DFT results

1. a-SiCN:H with 39 at.% H (modeled as Si36N22C28H54), reaction Si-H + HF → Si-F + H2 of one molecule with one Si-H bond, at one 1.47 Å bond picked as typical, with the attacked Si bonded to 1 H and 3 N, and the leaving H to 1 Si, at the transition state: r2SCAN+rVV10 (remark: the glass is a bond-switching model) q_Bader(attacked Si) 3.04 e, net Bader charge on the departing H -0.50 e, Bader effective charge of the F atom originating from the molecule -0.77 e, net atomic charge of the transferred H from Bader analysis 0.46 e